At the LAK on r2SCAN geometries level, Tl-substituted Si₃Ge (P-4m2, 3.12% of Ge atoms replaced, dopant density 3.8×10²⁰ cm⁻³) (chemically ordered alloy, periodic neutral impurities, r2SCAN lattice of the undoped host, spin-orbit coupling neglected) (remark: the same calculation in HSE06 missed its lab check; the mass is rough, as the band is strongly mixed) shows an optical effective mass of the holes of 0.387 m_e and a unscreened plasma energy of 1.16 eV.
At the HSE06 on r2SCAN geometries level, SiGe (F-43m) at a substitutional Zn doping level of 7.3×10²⁰ cm⁻³ (Si-site dopant fraction x = 3.12%) (chemically ordered alloy, periodic neutral impurities, r2SCAN lattice of the undoped host, spin-orbit coupling neglected) (remark: this method missed its lab check; the band is ill-defined at some k-points; the mass is rough, as the band is strongly mixed) shows an optical effective mass of the holes of 0.358 m_e and a unscreened plasma energy of 2.37 eV.
At the HSE06 on r2SCAN geometries level, BAs (space group F-43m) doped with Si to 1.1×10²¹ cm⁻³ (3.12% substitution of As) (neutral dopants in a periodic supercell, undoped r2SCAN lattice parameters, without SOC) (remark: this method missed its lab check) shows an optical effective mass of the holes of 0.355 m_e and a unscreened plasma energy of 2.11 eV.
According to r2SCAN, GaP (F-43m) with Cd on 3.12% of the Ga sites (7.7×10²⁰ cm⁻³) (periodic array of neutral dopants, at the undoped r2SCAN lattice, no spin-orbit coupling) (remark: the same calculation in HSE06 missed its lab check) has an optical effective mass of the holes of 0.475 m_e and a unscreened plasma energy of 1.50 eV.
According to TASK on r2SCAN geometries, AlSb (F-43m) at a substitutional Ge doping level of 5.4×10²⁰ cm⁻³ (Sb-site dopant fraction x = 3.12%) (without spin-orbit coupling, r2SCAN+rVV10 cell size and shape kept as before doping, periodically spaced neutral dopants) (remark: the same calculation in HSE06 missed its lab check) has an optical effective mass of the holes of 0.412 m_e and a unscreened plasma energy of 1.34 eV.
At the r2SCAN level, GaP (space group F-43m) doped with C to 1.5×10²¹ cm⁻³ (6.25% substitution of P) (neutral dopants in a periodic supercell, undoped r2SCAN lattice parameters, without SOC) (remark: the same calculation in HSE06 missed its lab check) shows an optical effective mass of the holes of 0.501 m_e and a unscreened plasma energy of 2.06 eV.
According to r2SCAN, AlAs (F-43m) with Mg on 3.12% of the Al sites (6.8×10²⁰ cm⁻³) (periodic array of neutral dopants, at the undoped r2SCAN lattice, no spin-orbit coupling) (remark: the same calculation in HSE06 missed its lab check) has an optical effective mass of the holes of 0.581 m_e and a unscreened plasma energy of 1.27 eV.